TiSnSi$_{2}$O$_{8}$ (P-4m2), at the lattice parameters of SnSi$_{2}$GeO$_{8}$ by DFT-PBEsol → mean NN distance 1.645 Å, mean distance between the titanium site and the 4 closest atoms 1.779 Å